Calculated properties

monoclinic CoSrSb2S5 [P21/c] was studied in r2SCAN, where its decomposition energy (negative if stable) equals 51 meV atom⁻¹.